Mn2Ni2N (Cmmm)
functional: MACE-MPA-0 (machine-learned potential)
ΔE_f: -0.20 eV per atom

lead selenide, freestanding sheet
functional: DFT (r2SCAN)
E_vac − E_VBM: 4.60 eV

lanthanum tantalate (P-4m2)
functional: hybrid DFT (HSE06)
calculated direct band gap: 3.940 eV

Ga3Al4P7 (R3m), R3m order with 14% unlike pairs
functional: DFT (r2SCAN)
ΔE_f: -0.65 eV per atom